First-principles data

DFT-PBEsol run on Cu2 Mg1 S2 [#164] finished: lowest optical phonon at the zone centre (negative if imaginary) = 117.2 cm⁻¹
DFT-r2SCAN run on Be1 Hg4 Se5 [#82] (remark: without LO-TO splitting) finished: highest zone-center phonon = 436 cm⁻¹
DFT-HSE06 run on C5 Si3 [#8] (remark: without LO-TO splitting) finished: highest zone-center phonon = 1043 cm⁻¹
HSEsol run on Au2 Mg1 Si2 Sr1 [#164] finished: volume = 19.7 Å³ per atom